{"compound": "CHfLu", "space_group": "P3m1", "method": "r²SCAN", "formation energy from the elements [eV per atom]": -0.6}